PBEsol run on S diffusion along the coincidence interface of Rh(111) with bcc Ta(110), matched at 6:5 surface cells, rotated by 19.5°, Ta strained by -0.4% and -2.4% (remark: the same calculation in r2SCAN missed its lab check; an idealized interface; metastable, as the host can rebuild around the defect; the defect probably lies lower away from the interface) finished: energy of interstitial or interstitialcy S above the most favourable S configuration there = 1.08 eV
PBEsol run on S diffusion along the coincidence interface of Cu(111) with Al-terminated α-Al2O3(0001), matched at 13:4 surface cells, rotated by 13.9°, Al2O3 strained by -4.2% and -4.2% (remark: the same calculation in r2SCAN missed its lab check; an idealized interface; metastable, as the host can rebuild around the defect; the cell's two interfaces act on each other across the thin layer) finished: energy of interstitial or interstitialcy S above the most favourable S configuration there = 0.73 eV